B8P6SbAs (Amm2), -1.2% uniaxial strain along [001]
functional: DFT-HSE06
maximum first-shell bond length around antimony: 2.177 Å
average transverse strain: 0.234 %